Calculated properties

Formula & Case & Functional & Remark & Stacking energy relative to AbA BaC [meV per unit cell] & Interlayer distance between facing atomic planes [angstrom] \\
\hline
bilayer of PtSSe (Se-Pt-S from the bottom) on H-MoTe2 midway between AbA BaC and AbA CbA stacking & site letters run upward, cations lowercase and anions uppercase, layers constrained to equal in-plane lattice constants & rev-vdW-DF2 & not checked against measurements; sensitive to the choice of valence shells & 27.75 & 3.385 \\